{"compound": "Sb4As3Br3", "space_group": "C2/m", "system": "two-dimensional crystal, 2 layers", "method": "DFT-LDA", "work function [eV]": 4.92}